crystal; functional; remark; log10 k_fwd (s⁻¹) at 200 °C; log10 k_fwd (s⁻¹) at 300 °C; log10 k_fwd (s⁻¹) at 400 °C; log10 of the site-normalized backward rate constant in s⁻¹ at unit coverages, 300 °C
Mo(PF3)_ads → Mo_ads + PF3_ads step on Si-terminated MoSi2(112) with the tetragonal structure; harmonic transition-state theory on optB88-vdW//rev-vdW-DF2; the same calculation in rev-vdW-DF2 missed its lab check on barriers; -0.5; 1.9; 3.5; 13.1